The reaction OH(surface) + 1/2 Br2(g) → Br(surface) + 1/2 O2(g) + 1/2 H2(g) on OH-covered m-HfO₂(-111) with 2.3 nm⁻² on-top and 2.3 nm⁻² bridge-bonded OH, after one-for-one Br-for-OH exchange of 3.1 OH nm⁻² (1.31 nm² cell) was studied in rev-vdW-DF2//r2SCAN+rVV10 (remark: not checked against measurements), where its mean energy of reaction for building up this coverage from zero equals 1.59 eV.

Within RPBE//r2SCAN+rVV10, the reaction 1/2 H2(g) → H(surface) on initially bare RuAl(110), after adsorbing 12.0 H per nm² (1.00 nm² cell) (remark: r2SCAN+rVV10 missed its lab check; r2SCAN+rVV10's magnetism here may be an artefact) is found to have a mean energy of reaction for building up this coverage from zero of -0.46 eV and a mean reaction energy between 8.0 nm⁻² and this coverage of -0.21 eV.

Within r2SCAN+rVV10, the reaction 1/2 H2(g) → H(surface) on MoS₂ nanosheet one layer thick, carrying 2.9 H adatoms per square nanometre (1.40 nm² cell) (remark: not checked against measurements) is found to have a mean energy of reaction for building up this coverage from zero of 1.50 eV and a mean reaction energy between 1.4 nm⁻² and this coverage of 1.51 eV.

The reaction HF(g) → HF(surface, split or whole) on OH-bearing a-SiO₂ + 0.7 HF(ads)/nm² in a rearranged geometry (1.45 nm² cell) was studied in (RPA+rSE)@PBEsol//r2SCAN+rVV10 (remark: not checked against measurements; a rebuilt layer, which a real surface needn't reach; one patch of a glass that a learned potential made), where its mean energy of reaction for building up this coverage from zero equals -1.15 eV.

The reaction H(g) → H(surface) on H/Pd(111) with 3.8 H atoms nm⁻² adsorbed on the originally clean surface (0.79 nm² cell) was studied in RPBE//r2SCAN+rVV10 (remark: r2SCAN+rVV10 missed its lab check; its electronic state is in doubt; r2SCAN+rVV10's magnetism here may be an artefact), where its mean energy of reaction for building up this coverage from zero equals -2.65 eV.

Within rev-vdW-DF2//r2SCAN+rVV10, the reaction 1/2 H2(g) → H(surface) on clean p(2×2)-reconstructed Si(100) surface with asymmetric (buckled) dimers after uptake of 3.4 H atoms/nm² (1.18 nm² cell) (remark: r2SCAN+rVV10 missed its lab check on metals) is found to have a mean energy of reaction for building up this coverage from zero of -0.93 eV and a mean reaction energy between 1.7 nm⁻² and this coverage of -0.94 eV.

The reaction HF(g) → F(surface) + 1/2 H2(g) on F-covered InP(110) at a coverage of 4.1 F atoms/nm², starting from the clean surface (1.47 nm² cell) was studied in RPBE//r2SCAN+rVV10 (remark: r2SCAN+rVV10 missed its lab check on metals; a rebuilt layer, which a real surface needn't reach), where its mean energy of reaction for building up this coverage from zero equals -0.33 eV.

The reaction H(g) → H(surface) on H-covered AlN(10-10) at a coverage of 6.5 H atoms/nm², starting from the clean surface (0.93 nm² cell) was studied in HSE06//r2SCAN+rVV10 (remark: not checked against measurements), where its mean energy of reaction for building up this coverage from zero equals -3.14 eV.

The reaction 1/2 H2(g) → H(surface) on initially bare Ni(100), after adsorbing 25.0 H per nm² (0.96 nm² cell) was studied in r2SCAN+rVV10 (remark: this method missed its lab check; a rebuilt layer, which a real surface needn't reach; its electronic state is in doubt), where its mean energy of reaction for building up this coverage from zero equals -0.39 eV and its mean reaction energy between 16.6 nm⁻² and this coverage equals 0.04 eV.

Within rev-vdW-DF2//r2SCAN+rVV10, the reaction HF(g) → HF(surface, split or whole) on hydroxylated α-Al₂O₃(0001) (15.3 nm⁻² bridging OH) with 5.8 nm⁻² adsorbed HF (1.37 nm² cell) (remark: not checked against measurements; a rebuilt layer, which a real surface needn't reach) is found to have a mean energy of reaction for building up this coverage from zero of -1.23 eV and a mean reaction energy between 4.4 nm⁻² and this coverage of -1.14 eV.

Within RPBE//r2SCAN+rVV10, the reaction O(surface) + F2(g) → 2 F(surface) + 1/2 O2(g) on F-terminated MgO(111) (initial bridging fluorine coverage 13.1 nm⁻²) with 2.2 O per nm² exchanged for 2 F each (0.92 nm² cell) (remark: not checked against measurements; a rebuilt layer, which a real surface needn't reach) is found to have a mean energy of reaction for building up this coverage from zero of -4.16 eV.

Within RPBE//r2SCAN+rVV10, the reaction HCl(g) → HCl(surface, split or whole) on hydroxylated anatase TiO₂(001) with 4.7 terminal OH/nm² after adsorption of 4.7 HCl/nm² (1.28 nm² cell) (remark: not checked against measurements) is found to have a mean energy of reaction for building up this coverage from zero of -0.25 eV and a mean reaction energy between 3.1 nm⁻² and this coverage of -0.12 eV.

The reaction HBr(g) → Br(surface) + 1/2 H2(g) on Br/Cu(111) with 9.1 Br atoms nm⁻² adsorbed on the originally clean surface (0.66 nm² cell) was studied in RPBE//r2SCAN+rVV10 (remark: r2SCAN+rVV10 missed its lab check; a rebuilt layer, which a real surface needn't reach), where its mean energy of reaction for building up this coverage from zero equals -0.32 eV.

Within r2SCAN+rVV10, the reaction HF(g) → F(surface) + 1/2 H2(g) on F-covered NiAl(110) at a coverage of 1.1 F atoms/nm², starting from the clean surface (0.92 nm² cell) (remark: this method missed its lab check) is found to have a mean energy of reaction for building up this coverage from zero of -0.98 eV.

The reaction HF(g) → HF(surface, split or whole) on initially bare bixbyite Y₂O₃(111) surface at an adsorbed HF coverage of 9.3 nm⁻² (1.94 nm² cell) was studied in RPBE//r2SCAN+rVV10 (remark: not checked against measurements; a rebuilt layer, which a real surface needn't reach), where its mean energy of reaction for building up this coverage from zero equals -1.44 eV and its mean reaction energy between 6.2 nm⁻² and this coverage equals -0.94 eV.

The reaction F(g) → F(surface) on F/Mo(100) with 2.5 F atoms nm⁻² adsorbed on the originally clean surface (0.79 nm² cell) was studied in RPBE//r2SCAN+rVV10 (remark: r2SCAN+rVV10 missed its lab check; a rebuilt layer, which a real surface needn't reach; r2SCAN+rVV10's magnetism here may be an artefact), where its mean energy of reaction for building up this coverage from zero equals -4.98 eV.

The reaction O(surface) + 1/2 S2(g) → S(surface) + 1/2 O2(g) on S-substituted monoclinic ZrO₂(-111) (5.3 O/nm² replaced, initially bare surface) (1.33 nm² cell) was studied in RPBE//r2SCAN+rVV10 (remark: not checked against measurements), where its mean energy of reaction for building up this coverage from zero equals 1.88 eV.

Within r2SCAN+rVV10, the reaction H(surface) + 1/2 I2(g) → I(surface) + 1/2 H2(g) on partially I-substituted Ge(111):H (one H per top Ge atom, 7.2 H nm⁻² exchanged for I) (1.25 nm² cell) (remark: this method missed its lab check on metals) is found to have a mean energy of reaction for building up this coverage from zero of -0.87 eV.

The reaction O(g) → O(surface) on O/Rh(100) with 27.9 O atoms nm⁻² adsorbed on the originally clean surface (1.15 nm² cell) was studied in rev-vdW-DF2//r2SCAN+rVV10 (remark: r2SCAN+rVV10 missed its lab check; a rebuilt layer, which a real surface needn't reach), where its mean energy of reaction for building up this coverage from zero equals -4.51 eV.

Within rev-vdW-DF2//r2SCAN+rVV10, the reaction O(surface) + Cl2(g) → 2 Cl(surface) + 1/2 O2(g) on Cl-substituted rutile SnO₂(110) (initially bare, 0.8 O/nm² replaced, 2 Cl per O) (1.29 nm² cell) (remark: not checked against measurements; sensitive to the slab's thickness) is found to have a mean energy of reaction for building up this coverage from zero of -1.29 eV.

The reaction HBr(g) → Br(surface) + 1/2 H2(g) on Br/Ag(100) with 9.0 Br atoms nm⁻² adsorbed on the originally clean surface (1.33 nm² cell) was studied in r2SCAN+rVV10 (remark: this method missed its lab check; a rebuilt layer, which a real surface needn't reach), where its mean energy of reaction for building up this coverage from zero equals -1.07 eV.

Within RPBE//r2SCAN+rVV10, the reaction HCl(g) → HCl(surface, split or whole) on OH-bearing a-InGaZnO₄ + 6.9 HCl(ads)/nm² in a rearranged geometry (1.16 nm² cell) (remark: not checked against measurements; a rebuilt layer, which a real surface needn't reach; one patch of a glass that a learned potential made) is found to have a mean energy of reaction for building up this coverage from zero of -0.92 eV and a mean reaction energy between 5.2 nm⁻² and this coverage of -1.02 eV.

The reaction 1/2 F2(g) → F(surface) on initially bare TiN(100), after adsorbing 1.4 F per nm² (0.71 nm² cell) was studied in rev-vdW-DF2//r2SCAN+rVV10 (remark: not checked against measurements), where its mean energy of reaction for building up this coverage from zero equals -4.33 eV.

The reaction 1/2 H2(g) → H(surface) on initially bare Ru(0001), after adsorbing 1.3 H per nm² (0.76 nm² cell) was studied in rev-vdW-DF2//r2SCAN+rVV10 (remark: r2SCAN+rVV10 missed its lab check), where its mean energy of reaction for building up this coverage from zero equals -0.59 eV.